We ran r2SCAN+rVV10 on TaF5 on the 2×1 reconstructed Si(100) surface terminated by one H per dimer atom (adsorbed without dissociation, 0.85/nm²) and found that its shortest bond from adsorbate Ta to surface H is 2.10 Å and its largest change in Ta-F bond length on adsorption is 0.047 Å.
We ran r2SCAN ΔSCF on r2SCAN+rVV10 geometries on an F atom (bonded to C, and to Mo of the surface; one of 3 alike) of intact adsorbed hexafluorobutadiene on Mo(110) surface with a 1/2 ML (2×1) oxygen overlayer in threefold sites (θ = 0.89 nm⁻²) (remark: not checked against measurements; a bond of the surface opens) and found that its core-level F 1s binding-energy shift (relative to F bonded to C in gaseous C4F6, 1.31 Å from its heavy neighbour, after adding the adsorbate-free surface's work function) is -3.79 eV, its initial-state part of the F 1s shift (relative to F bonded to C in gaseous C4F6, 1.31 Å from its heavy neighbour, after adding the adsorbate-free surface's work function) is -0.61 eV and its final-state (screening) part of the F 1s shift (relative to F bonded to C in gaseous C4F6, 1.31 Å from its heavy neighbour, after adding the adsorbate-free surface's work function) is -3.18 eV.
When AlH3Cl adsorbed on Al/Ni-terminated NiAl(110) is calculated with r2SCAN+rVV10//rev-vdW-DF2 (remark: the same calculation in rev-vdW-DF2 missed its lab check), the formation energy (against Al(s), HCl(g) and H2(g)) is -2.79 eV.
When Zn-Zr co-doped wurtzite AlN with 8.33% Zn and 8.33% Zr on the cation sites ((0001) layer biaxially strained by +3%, one Al40Zn4Zr4N48 quasirandom cell, no configurational averaging) is calculated with PBEsol (remark: not checked against measurements), the lattice constant a is 3.267 Å and the lattice constant c is 4.885 Å.
We ran B3LYP-D4/C-PCM on the second intermediate in the aqueous cleavage of the Si-N bond of Si(NH2)2-NH in the ring Si(NH2)2NH(SiH2NH) (a cluster model of silicon nitride) by F⁻ (3 further explicit waters, etchant at 1 mol/L, associative path; at this point: adduct) and found that its Si-N distance (bond to the leaving group) is 2.173 Å, its Si-F distance (new bond) is 1.693 Å and its angle between the new bond and the bond to the leaving group is 173 degrees.
When an O atom (bonded to 2 Ga and 1 Zn at 1.82 to 1.91 Å) in amorphous InGaZnO4 of low density (5.53 g/cm³) (defect-free, quenched sample 2) is calculated with LAK on r2SCAN geometries (remark: such values missed their lab check; a learned potential made the glass), the quadrupole coupling C_Q of ¹⁷O is 4.58 MHz.
When a surface O atom (bonded to 2 Hf, and to C of the adsorbate; 0.8 Å below the adsorbate-free surface's top heavy atom) beside intact adsorbed CF3COOH on (-111)-oriented monoclinic HfO2 after surface hydroxylation (2.3 × 10¹⁴ terminal and 2.3 × 10¹⁴ bridging OH groups/cm²) (θ = 0.76 nm⁻²) is calculated with PBEsol ΔSCF on r2SCAN+rVV10 geometries (remark: its lab check passed, but had no case like this; at best metastable, as a reacted form is lower; a bond of the surface opens), the core-level O 1s binding energy (from the vacuum level of the adsorbate-free surface, calibrated to one measured line) is 536.85 eV and the core-level O 1s binding-energy shift (relative to the substrate's own line) is 1.51 eV.
We ran LDA on wurtzite GaN with Gd on 8.33% of the cation sites ((0001) film at +2% biaxial strain, one quasi-random Ga44Gd4N48 cell) (remark: not checked against measurements) and found that its lattice constant a is 3.273 Å and its lattice constant c is 5.114 Å.